Computed values

Q: What does r2SCAN give for La₃Ni₄Sn₂ (space group C2/m)?
A: The color coordinate L* is 77, the CIE 1976 a* coordinate is 2, the CIE b* is 4 and the colour coordinate C* (CIELAB) is 4.

Task: estimate the r2SCAN+rVV10 result for Ag₄SbSe₄ (space group C2/m).
Answer: color coordinate L* 70, CIE 1976 a* coordinate -1, CIE b* -3 and colour coordinate C* (CIELAB) 3

Task: estimate the r2SCAN result for VMnCo₂ (space group Fm-3m).
Answer: color coordinate L* 83, CIE 1976 a* coordinate -1, CIE b* -3 and colour coordinate C* (CIELAB) 3

Task: estimate the r2SCAN result for BaCa₂Ag₄ (space group Immm).
Answer: color coordinate L* 84, CIE 1976 a* coordinate -1, CIE b* 2 and colour coordinate C* (CIELAB) 2

Q: What does r2SCAN give for RbPb₂F₇ (space group Cmmm)?
A: The color coordinate L* is 29, the CIE 1976 a* coordinate is 40, the CIE b* is 15 and the colour coordinate C* (CIELAB) is 43.

Task: estimate the r2SCAN result for Cu₅Au₆Al (space group P2/m).
Answer: color coordinate L* 85, CIE 1976 a* coordinate 2, CIE b* 13 and colour coordinate C* (CIELAB) 14

Q: What does r2SCAN give for Ti2CBi (space group R-3m)?
A: The color coordinate L* is 79, the CIE 1976 a* coordinate is 1, the CIE b* is 7 and the colour coordinate C* (CIELAB) is 7.

Q: What does r2SCAN give for Ca2Pd2Pt2As3 (space group I-4m2)?
A: The color coordinate L* is 73, the CIE 1976 a* coordinate is 3, the CIE b* is 2 and the colour coordinate C* (CIELAB) is 3.

Q: What does r2SCAN give for Sr₂Zn₂Ga₃ (space group C2/m)?
A: The color coordinate L* is 77, the CIE 1976 a* coordinate is 2, the CIE b* is 2 and the colour coordinate C* (CIELAB) is 3.

Task: estimate the r2SCAN result for NiInNbSe₃ (space group P2₁/m).
Answer: color coordinate L* 71, CIE 1976 a* coordinate -2, CIE b* 0.00 and colour coordinate C* (CIELAB) 2

Task: estimate the r2SCAN result for BaAu₂In (space group Pnma).
Answer: color coordinate L* 77, CIE 1976 a* coordinate 2, CIE b* 6 and colour coordinate C* (CIELAB) 7

Q: What does r2SCAN give for Mg₆Sn₂N (space group Fm-3m)?
A: The color coordinate L* is 81, the CIE 1976 a* coordinate is -2, the CIE b* is -3 and the colour coordinate C* (CIELAB) is 3.

Task: estimate the r2SCAN result for Cu₅Zn₂Al₂ (space group C2/m).
Answer: color coordinate L* 82, CIE 1976 a* coordinate 1, CIE b* 1 and colour coordinate C* (CIELAB) 2

Q: What does r2SCAN give for L21 Ni₂VAl?
A: The color coordinate L* is 79, the CIE 1976 a* coordinate is -5, the CIE b* is -6 and the colour coordinate C* (CIELAB) is 7.

Q: What does r2SCAN give for LaOs₂B₂ (space group Fddd)?
A: The color coordinate L* is 77, the CIE 1976 a* coordinate is -3, the CIE b* is 9 and the colour coordinate C* (CIELAB) is 9.

Q: What does r2SCAN give for Ru₂IrGa₃ (space group P4/mmm)?
A: The color coordinate L* is 68, the CIE 1976 a* coordinate is -2, the CIE b* is -5 and the colour coordinate C* (CIELAB) is 5.